DFT results

Calculations on W3B4 (#71) with MACE-MPA-0 (machine-learned potential) yield a formation energy from the elements of -0.29 eV atom⁻¹.

With r2SCAN, we obtain for Tl4HClBr2 (#10) (remark: without LO-TO splitting) an ω_max(Γ) of 390 cm^-1.